DFT results

fcc Cu Σ5(310)[001] symmetric tilt grain boundary with substitutional Zn, one Zn atom per 0.20 nm² of boundary, pulled along its normal at 0 K with the lateral lattice held, 40-site bicrystal 3.6 Å across at its narrowest with boundaries 12 Å apart, strain counted from the clean bicrystal's length by r²SCAN (remark: not fully relaxed) -> maximum void radius under 18% tensile strain, atomic radii not subtracted 2.7 Å, greatest lateral slip between neighboring atoms at 18% applied strain 1.3 Å